We ran DFT (PBEsol) on tetragonal Bi2O2Se in I4/mmm, no. 139 and found that its bulk modulus is 88 GPa. When trigonal cadmium zinc selenide Cd2ZnSe3 in P3m1, no. 156 is calculated with DFT (LDA), the bulk modulus is 67 GPa. We ran PET-OMat-S (machine-learned potential) on rhombohedral ordered In0.5Sc0.5N in R3m, no. 160 and found that its bulk modulus is 127 GPa. We ran DFT (PBEsol) on fcc Pt (remark: doubtful) and found that its bulk modulus is 284 GPa. Experiment gives Pt (Fm-3m) a bulk modulus of 278.3 GPa (298 K, isothermal). When cubic lanthanum boride LaB6 in Pm-3m, no. 221 is calculated with DFT (PBEsol), the bulk modulus is 181 GPa. Experiment gives it a bulk modulus of 170 GPa (200 K, from elastic constants). We ran GFN1-xTB (tight binding) on rhombohedral cobalt platinum silicide Co3PtSi4 in R3, no. 146 and found that its bulk modulus is 146 GPa. We ran GFN1-xTB (tight binding) on cubic GaB3P4 in P-43m, no. 215 and found that its bulk modulus is 124 GPa. When cubic MgAg3 intermetallic in Pm-3m, no. 221 (using the MgPd3 cell parameters) is calculated with CHGNet 0.3.0 (machine-learned potential), the bulk modulus is 153 GPa.